DFT results

added oxygen atom in amorphous Ta36Si14N50, zero-point energy omitted, average of the model structures / PBEsol on rescaled r2SCAN geometries (remark: not checked against measurements; one hop may have a higher saddle; the chain of hops may not join up in DFT; a cell of the glass isn't fully settled; leaves out a cell with no converged saddle; for H in metallic glasses such barriers are mostly above the measured ones; a learned potential made the glass) / energy barrier to permeation per permeating atom measured from gas-phase O2 (S = 1) -1.62 eV
gaseous SnMe(SiH3), name: methyl(silyl)tin / ωB97M-V without VV10//ωB97X-D3(BJ) / μ 1.08 D
Pca2_1 HfO2 (001) slab in vacuum (6 cation layers), polar axis: c, cell: 1x2 (52 Å²), adsorbates: OH⁻ (positive face) and H⁺ (negative face), pairs per cell: 3 / LDA on r2SCAN+rVV10 geometries (remark: not checked against measurements; includes the effect of the field from its faces' net charge) / slab energy in excess of the bulk crystal and free H2O at 0 K, divided by the total area of both surfaces 0.853 J m-2 / relative energy ΔE taking the bulk m-phase (P21/c) and isolated H2O at 0 K as zero 281.1 meV per cation
process SnHI2(g) + e⁻ → SnI2(g) + H⁺(g) + 2e⁻ / r2SCAN-D4//ωB97X-D3(BJ) (remark: not checked against measurements) / thermochemical reaction threshold ΔE(0 K) 14.90 eV
a-Si3N4 with 4.3 NH2/nm² and 4.3 NH/nm², reaction N-H* + BCl3 → N-BCl2* + HCl, surface cell area 1.16 nm², p = 10 Pa / transition-state theory on HSE06-D3(BJ)//r2SCAN+rVV10 (remark: r2SCAN+rVV10 missed its lab check on sticking probabilities; includes a surface proton's move; its edge-sharing tetrahedra may be unusually reactive; one patch of a glass that a learned potential made; the slab has a lower form) / Arrhenius parameter Ea for the rate constant from the adsorbed state at 250 °C 0.47 eV / log10[k(250 °C)/s⁻¹] for the adsorbed precursor state reacting 7.5
the gas-phase dissociative electron attachment e⁻ + ReF3 → ReF2 + F⁻ / r2SCAN-D4//ωB97X-D3(BJ) (remark: not checked against measurements) / thermochemical reaction threshold ΔE(0 K) 1.61 eV
reactant complex of the gas-phase reaction Hf(CH3O)3Cp + B(OH)(OSiH3)2 → Hf(OB(OSiH3)2)(CH3O)3 + CpH, singlet; second reactant: a molecular model of boron's hydroxyl; surface modeled: silica / ωB97M-V//ωB97X-D3(BJ) (remark: not checked against measurements) / enthalpy relative to the separated reactants at 298 K -83.5 kJ/mol
MIM structure with a monoclinic HfO2(010) dielectric and TiN(001) electrodes, added O atom (bonded to 3 Hf at 2.10 to 2.20 Å and 1 Ti at 2.16 Å; 2.1 Å into the monoclinic HfO2(010) from the electrode's outer plane) at interstitial O (2.1 Å into the monoclinic HfO2(010) from the electrode's outer plane) in a stack / r2SCAN ΔSCF (remark: atoms' shifts narrowly missed their lab check; one small model of the interface; the stack has a lower, rebuilt form; includes a wider rearrangement of the stack; atoms move off their sites; the oxide's binding energies are probably too high) / O 1s CEBE (zero at EF, scale calibrated to one measured line) 531.54 eV
non-crystalline SiO2 with 4.1 surface OH groups per square nanometer, reaction O-H* + MoO2Cl2 → O-MoO2Cl* + HCl at a full inhibitor layer of butyl(dimethylamino)dimethylsilane (bound by SiMe2(nBu)(NMe2) + H* → SiC6H15* + C2H7N; 2.1 per nm²), less one molecule per cell,, surface cell area 1.45 nm², p = 10 Pa / transition-state theory on optB88-vdW//r2SCAN+rVV10 (remark: not checked against measurements; one patch of a glass that a learned potential made; the slab has a lower form; with estimated vibrations) / Arrhenius parameter Ea for the rate constant from the adsorbed state at 400 °C 0.61 eV / log10[k(400 °C)/s⁻¹] for the adsorbed precursor state reacting 7.3 / log10 of the back-reaction rate constant in s⁻¹ at 400 °C 8.9 / Arrhenius desorption energy E_des of the gaseous product, T = 400 °C 0.41 eV / log10 of the desorption rate constant of the gaseous product in s⁻¹ at 400 °C 12.5 / log10 of the reactive sticking probability at 400 °C -4.7
process GaHF(g) + e⁻ → GaH(g) + F⁺(g) + 2e⁻ / ωB97M-V//ωB97X-D3(BJ) (remark: not checked against measurements) / thermochemical reaction threshold ΔE(0 K) 21.38 eV
am-InGaZnO4, O atom (bonded to 1 In and 3 Zn; 3.07 Å from the defect) at an O vacancy holding one H (charge +1; as H on metal; the missing O was bonded to 1 In, 1 Ga and 2 Zn; nearest metals Zn at 2.1 Å, Ga at 2.1 Å, In at 2.1 Å, Zn at 2.3 Å and Zn at 3.3 Å) / LAK on r2SCAN geometries (remark: such values missed their lab check; a learned potential made the glass) / C_Q(¹⁷O) 2.81 MHz
rutile TiO2 with 1 Ti replaced by P and 1 O by N in a supercell of 8 formula units, lowest-energy arrangement identified, zero stress, space group P1, ideal rutile cell setting with a ≤ b / DFT (PBEsol) (remark: not checked against measurements; undoped rutile TiO2 comes out much too soft; includes local shifts around the defects) / avg. Ti polar shift ∥ a 0.005 angstrom / average polar shift of Ti in the b direction 0.018 angstrom / mean polar off-centring of titanium along the c axis 0.021 angstrom
clean Co(0001) surface, surface Co atom (bonded to 9 Co, and to O of the adsorbate; 0.1 Å above the adsorbate-free surface's top heavy atom; one of 4 alike) beside reacted H2O2 (split into 2 × OH (on Co)), adsorption density 1.19 nm⁻² / r2SCAN ΔSCF on r2SCAN+rVV10 geometries (remark: its calibration, in a metal, may not carry over; other products may be lower; about the mean of a spin-split line) / cobalt 2p3/2 electron binding energy below the Fermi level after calibration against a single experimental peak 778.33 eV
hydrogen transfer from adsorbed CH3C(CH2)CH3 to the N-terminated ε-TaN(10-11) surface to form adsorbed CH3C(CH2)CH2 / optB88-vdW//rev-vdW-DF2 (remark: the same calculation in rev-vdW-DF2 missed its lab check) / barrier height from the adsorbed reactant to the transition state 0.60 eV / ETS relative to the gas-phase reactant -1.30 eV
LaTe2 (space group Pma2), crystal structure from r2SCAN, cell edges b, a, c in order of increasing length / r2SCAN with spin–orbit coupling (remark: without dispersion, so weakly bound layers or chains may lie too far apart; its Fermi surface is small, so slight doping could change this greatly) / ballistic conductance per unit area across the (111) plane 0.0169 ×10¹⁵ S/m²
bare Ru(0001), reaction Ru(EtCp)2 → C14H17Ru* + H* (by C-H scission; Ru(EtCp)2 = bis(ethylcyclopentadienyl)ruthenium) at a full inhibitor layer of methoxytrimethylsilane (bound by SiMe3(OMe) → SiC4H11O* + ½ H2; 2.5 per nm²), less one molecule per cell,, 1.57 nm² cell / optB88-vdW//r2SCAN+rVV10 (remark: not checked against measurements) / reaction energy from the separated reactants to the adsorbed products -0.73 eV
Pca2_1 ZrO2 (001) slab in vacuum (6 cation layers), polarization along c, per 27 Å² cell: 3 H2O on each side, 1 H⁺ removed from the positive side and added to the negative side / r2SCAN+rVV10 (remark: not checked against measurements) / percent change in the distance between cation planes 1 and 2 with respect to the bulk (counting from the positively polarized surface) -0.2 % / percent change in the distance between cation planes 2 and 3 with respect to the bulk (counting from the positively polarized surface) -0.5 % / percent change in the distance between cation planes 3 and 4 with respect to the bulk (counting from the positively polarized surface) -0.2 % / percent change in the distance between cation planes 4 and 5 with respect to the bulk (counting from the positively polarized surface) 0.1 % / percent change in the distance between cation planes 5 and 6 with respect to the bulk (counting from the positively polarized surface) -0.8 %
surface-hydroxylated bixbyite In2O3(111) (3.4 × 10¹⁴ bridging OH/cm²) after HCl uptake of 0.6 × 10¹⁴ cm⁻², in-plane supercell area: 1.78 nm2 / r2SCAN+rVV10 (remark: a rebuilt layer, which a real surface needn't reach) / mean Bader charge per added chlorine atom bonded to 2 In -0.70 e / d_Cl-In (avg.), added Cl bound to 2 In 2.717 angstrom
otherwise hydrogen-covered 4H-SiC(000-1), reaction PH2* → PH* + H* (decomposition of an adsorbed fragment; the group's H moves to a surface C atom that is two bonds from its site) at two neighbouring top atoms (C-PH2 and bare C), 0.98 nm² simulation cell / RPBE//r2SCAN+rVV10 (remark: r2SCAN+rVV10 missed its lab check on barriers) / activation barrier 0.44 eV / reverse barrier 1.39 eV
isolated neutral Lu–W atom pair, μ < 0 if W is δ−, lowest-energy electronic solution found / scalar-relativistic r2SCAN / dipole moment at R = 1.5 Å -1.04 D / dipole moment at R = 1.6 Å -1.53 D / dipole moment at R = 1.8 Å -2.35 D / dipole moment at R = 2 Å -2.29 D / dipole moment at R = 2.2 Å -2.25 D
gaseous PtF4, name: platinum tetrafluoride / B2GP-PLYP-D3(BJ)//ωB97X-D3(BJ) (remark: the singlet is spin-contaminated, so the true gap is probably about twice this) / relative electronic energy of the singlet (triplet = 0) 0.32 eV
isolated Ir adatom on Ir(111) with 0.25 ML of Ta substituted into the surface layer / RPBE (remark: not checked against measurements; the added element's arrangement is assumed) / lowest-barrier direction's hop activation energy 0.637 eV
isolated neutral Ar–Y atom pair, lowest-energy state found, zero impact parameter, as a function of c.m. collision energy / scalar-relativistic LDA (remark: not checked against measurements) / r_min at 1000 eV 0.545 angstrom / r_min at 3000 eV 0.3726 angstrom
reaction Rh(acac)3* → Rh(CH3C(O)CHC(CH2)O)(acac)2* + H* on Rh(111) precovered with 5.1 O per nm², 1.57 nm² cell, acac: acetylacetonate / harmonic transition-state theory on rev-vdW-DF2 (remark: this method missed its lab check on clean surfaces' barriers; any barrier to entering the layer is left out; may be too fast, as any rise to the separated fragments isn't counted) / log₁₀ of the reaction probability per gas-surface collision at 300 °C, without blocking by the layer 0.0